| Compound | Symmetry | Case | Functional | Lattice thermal conductivity within one 100 nm grain (a) [W/(m K)] | Lattice thermal conductivity within one 100 nm grain (b) [W/(m K)] | Lattice thermal conductivity within one 100 nm grain (c) [W/(m K)] |
|---|---|---|---|---|---|---|
| Ba4ZrN4 | P-1, No. 2 | at 300 K | r2SCAN meta-GGA | 1.0 | 0.87 | 0.95 |
| CaSn2O3 | Pnma | at 300 K | r²SCAN+rVV10 | 6.5 | 1.1 | 2.9 |
| TbS2 | P21/c, No. 14 | at 600 K | r2SCAN meta-GGA | 1.1 | 1.3 | 1.3 |
| rhombohedral B4C | R-3m | at 600 K | r2SCAN meta-GGA | 30 | 30 | 35 |